When a sheet of USbAsO6 (+2% biaxial strain in its plane) is calculated with r²SCAN+D3(BJ)+SOC (remark: doubtful), the ionization potential (IP) is 6.6 eV. We ran HSE06 on an atomically thin sheet of WMoS4 and found that its ionization potential (IP) is 6.3 eV. When an atomically thin sheet of ScSb3Se4Te2 (uniaxial strain ε_yy = +1%, y in-plane and ⊥ shortest lattice vector) is calculated with LDA (remark: doubtful), the ionization potential (IP) is 5.9 eV. When a sheet of CrOCl (-1% uniaxial strain in its plane, at right angles to a shortest lattice vector) is calculated with PBEsol, the ionization potential (IP) is 5.5 eV. When an atomically thin sheet of MoSeTe is calculated with r2SCAN (remark: doubtful), the ionization potential (IP) is 4.9 eV. When an atomically thin sheet of GaB3N2P2 (ΔL/L_0 = +2% along the in-plane direction orthogonal to a shortest lattice vector, other dimensions clamped) is calculated with HSEsol (remark: doubtful), the ionization potential (IP) is 5.8 eV. When an atomically thin sheet of Ge2SeTe (uniaxial Δa/a_0 = +1.5%, with a the shortest lattice vector) is calculated with LDA (remark: doubtful), the ionization potential (IP) is 4.4 eV. When a sheet of GeBiSbTe4 is calculated with sX-LDA (remark: doubtful), the ionization potential (IP) is 5.6 eV. When an atomically thin sheet of In3GaTe4 (ε = +1.5% along the shortest lattice translation, zero transverse strain) is calculated with HSE06@PBE, the ionization potential (IP) is 5.7 eV. We ran LDA on an atomically thin sheet of Bi2O2ClBr and found that its ionization potential (IP) is 7.3 eV. We ran PBEsol on an atomically thin sheet of Sn2SeTe (in-plane strain: -1.2%, biaxial) and found that its ionization potential (IP) is 4.0 eV. We ran PBEsol on an atomically thin sheet of Sb2S3 (cell parameters taken from Sb2Se3) (remark: doubtful: it relaxed to a cell whose proportions differ from the given one's by over 8%) and found that its ionization potential (IP) is 5.5 eV. We ran SCAN on an atomically thin sheet of Sb4S3Se3 (in-plane strain: +4%, biaxial) (remark: doubtful) and found that its ionization potential (IP) is 5.9 eV. We ran PBEsol on an atomically thin sheet of Hf3TiS8 (in-plane strain: -1.5%, biaxial) and found that its ionization potential (IP) is 6.0 eV. When a sheet of WMo2S6 is calculated with PBEsol, the ionization potential (IP) is 5.9 eV. We ran LDA on an atomically thin sheet of InSbSnTe4 (remark: doubtful) and found that its ionization potential (IP) is 4.9 eV. When an atomically thin sheet of PbFI (uniaxial strain ε_yy = -1%, y in-plane and ⊥ shortest lattice vector) is calculated with N12-SX, the ionization potential (IP) is 7.0 eV. When an atomically thin sheet of WSeTe is calculated with rSCAN (remark: doubtful), the ionization potential (IP) is 4.8 eV. When an atomically thin sheet of ZnCl2 (in-plane strain: -0.75%, biaxial) is calculated with HSEsol, the ionization potential (IP) is 8.7 eV. When a sheet of B2NSb (+2.25% biaxial strain in its plane) is calculated with PBEsol, the ionization potential (IP) is 4.6 eV. When a sheet of AlSe (-1% biaxial strain in its plane) is calculated with HSE06@PBE, the ionization potential (IP) is 6.3 eV. When an atomically thin sheet of SnGeS3 is calculated with LDA, the ionization potential (IP) is 5.7 eV. When an atomically thin sheet of CdPb5O6 is calculated with PBEsol (remark: doubtful), the ionization potential (IP) is 4.6 eV.